DFT results

Crystal	Case	Method	Remark	Result
polar orthorhombic (Pca21) HfO2 with uncompensated vacancies on 6.25% of the O sites	stress-free, Hf32O60 cell	r2SCAN+rVV10	-	average volume per cation 32.79 Å^3; average anion off-centering along the polar direction, relative to the fluorite sites 0.318 Å
wurtzite AlN with Mg on 8.33% of the cation sites and Ti on 8.33% of the cation sites	(0001) film at -1% biaxial strain, one quasi-random Al40Mg4Ti4N48 cell	r2SCAN+rVV10	-	average volume per cation 21.08 Å^3; c/a ratio 1.610; average internal cell parameter u, in units of c 0.3816; mean of the two in-plane normal stresses (positive in tension) -4.4 GPa
Te-doped orthorhombic Pbcn Hf0.5Zr0.5O2 with 6.25% of cation sites doped	stress-free, one quasi-random Hf15Zr15Te2O64 cell	r2SCAN+rVV10	-	average volume per cation 36.90 Å^3
m-phase HfO2 (P21/c) with a cerium content of 6.25% of all cations	clamped to the polar phase's (111) plane at -2% biaxial strain, in its own lowest orientation, one quasi-random Hf30Ce2O64 cell	r2SCAN+rVV10	the monoclinic phase is strongly distorted	average volume per cation 34.53 Å^3; mean of the two in-plane normal stresses (positive in tension) -3.5 GPa
wurtzite GaN with In on 16.7% of the cation sites	(0001) film at -2% biaxial strain, one quasi-random Ga40In8N48 cell	r2SCAN+rVV10	-	average volume per cation 23.17 Å^3; c/a ratio 1.677; average internal cell parameter u, in units of c 0.3715; mean of the two in-plane normal stresses (positive in tension) -8.8 GPa
wurtzite Al0.75Sc0.25N with 8.33% Y on the cation sublattice	stress-free, one quasi-random Al32Sc12Y4N48 cell	r2SCAN+rVV10	-	average volume per cation 23.49 Å^3; c/a ratio 1.532; average internal cell parameter u, in units of c 0.3954
P21/c phase of Hf0.5Zr0.5O2	clamped to the polar phase's (011) plane at +1% biaxial strain, in its own lowest orientation, one quasi-random Hf16Zr16O64 cell	r2SCAN+rVV10	-	average volume per cation 34.47 Å^3; mean of the two in-plane normal stresses (positive in tension) -0.3 GPa
layered hexagonal (held flat) Al0.67Sc0.33N with Ca on 12.5% of the cation sites and compensating vacancies on 4.17% of the N sites	stress-free, one quasi-random Al26Sc16Ca6N46 cell	r2SCAN+rVV10	-	average volume per cation 23.43 Å^3; c/a ratio 1.256
Pca2₁ ZrO2 with 6.25% Gd on cation sites, compensated by vacancies on 1.56% of O sites	(001) film at -3% biaxial strain, one quasi-random Zr30Gd2O63 cell, uniform polarization reversal with the polar and spacer layers swapping roles	r2SCAN+rVV10	4f levels left out	transition-state cell volume normalised by the number of cation sites 32.97 Å^3; calculated E_gap (at the transition state) 4.24 eV
La-substituted Pbca Hf0.5Zr0.5O2 (antipolar orthorhombic), La/(all cations) = 6.25%, compensating O vacancy site fraction = 1.56%	clamped to the polar phase's (111) plane at -2% biaxial strain, in its own lowest orientation, one quasi-random Hf15Zr15La2O63 cell	r2SCAN+rVV10	-	average volume per cation 33.15 Å^3; mean of the two in-plane normal stresses (positive in tension) -8.2 GPa
non-polar orthorhombic (Pbcn) HfO2 with Zr on 50% of the cation sites, with the dopants filling adjacent cation planes in turn, normal to the polar phase's a axis	stress-free, Hf16Zr16O64 cell	r2SCAN+rVV10	-	average volume per cation 36.69 Å^3
polar orthorhombic (Pca21) Hf0.5Zr0.5O2 with Sc on 3.12% of the cation sites and Ta on 3.12% of the cation sites	stress-free, one quasi-random Hf15Zr15ScTaO64 cell, uniform polarization reversal with oxygen crossing the cation planes, through Pbcm	r2SCAN+rVV10	-	transition-state cell volume normalised by the number of cation sites 32.55 Å^3; calculated E_gap (at the transition state) 4.32 eV